Computed values

| Formula | Method | Remark | Result |
|---|---|---|---|
| Pt(111)/NiWO₄(120) interface | r2SCAN+rVV10 | this method failed a lab check: work of separation | work of separation (WoS) 0.702 J m⁻² |
| I4/mmm TiAl3(101) on Fm-3m ZrN(100) | r2SCAN+rVV10 | - | work of separation (WoS) 2.28 J m⁻²; minimum distance across the interface d_min 2.01 angstrom; contact potential difference Φ(TiAl₃) − Φ(ZrN) 2.32 eV |
| WN(10-10)/AlSb(100) interface, fit 2 | r2SCAN+rVV10 | this method failed a lab check: work of separation | work of separation (WoS) 0.741 J m⁻² |
| Fm-3m Al(111) on I41/a CaWO4(101) | r2SCAN+rVV10 | this method failed a lab check: work of separation | work of separation (WoS) 0.605 J m⁻² |